We ran r2SCAN on r2SCAN+rVV10 geometries on a free-standing (111) slab of polar orthorhombic (Pca21) Hf0.5Zr0.5O2 with 3 cation layers (clean slab, c as the polar axis, Hf layers alternating with Zr layers) (remark: not checked against measurements; includes the effect of the field from its faces' net charge) and found that its excess energy per surface area (mean of both faces, relative to the crystal) is 1.354 J/m² and its energy relative to the bulk monoclinic (P21/c) phase is 693.7 meV per cation.